LAK ΔSCF on r2SCAN geometries predicts that an In atom (with a share of the trapped electrons; neighbours O at 2.19, 2.30, 2.37 and 2.56 Å; nearest metal Zn at 2.87 Å; 2.26 Å from the defect) at an O vacancy holding one H (charge -1; as H on metal; the missing O was bonded to 2 In and 2 Zn; nearest metals Zn at 1.6 Å, Zn at 2.2 Å, In at 2.3 Å, In at 2.6 Å and Zn at 3.1 Å) in amorphous InGaZnO<sub>4</sub> (remark: not checked against measurements; a learned potential made the glass; it may ionize in a larger cell; metals trap two of the electrons, and in HSE06 such forms are almost never as stable as charge +1; includes a lasting rearrangement of the glass; without the cell's charged background, about 0.2 eV higher per unit of positive charge) has an In 3d chemical shift in binding energy, referenced to the average of all In sites in the defect-free film of -0.79 eV.